## hcp Ag
LDA results
lowest optical phonon at the zone centre (negative if imaginary): 75.40 cm⁻¹

## rutile SnO2 in P42/mnm
AM05 results
lowest optical phonon at the zone centre (negative if imaginary): 107.8 cm⁻¹

## orthorhombic AgCaO$_{4}$P in Cmcm
MACE-MPA-0+D3(BJ) (machine-learned potential) results
lowest optical phonon at the zone centre (negative if imaginary): 43.97 cm⁻¹

## OZn, uniaxial strain ε = -1% along [0001]
PBE results
lowest optical phonon at the zone centre (negative if imaginary): 91.65 cm⁻¹